DFT results

formula	case	functional	remark	N···N distance (breaking bond) [angstrom]	N-N Mayer bond order (breaking bond)	TS Rh-N distance (shorter forming bond) [angstrom]	Mayer bond order of the shorter forming Rh-N bond	d(Rh-N), longer forming bond [angstrom]	Mayer bond order of the longer nascent Rh–N bond
the transition state of the gas-phase oxidative addition Rh(C2H4)2(acac) + N2H4 → Rh(C2H4)2(acac)(NH2)2	singlet path; acac: acetylacetonate	ωB97X-D3(BJ)	spin-contaminated	2.06	0.55	1.96	0.72	2.14	0.61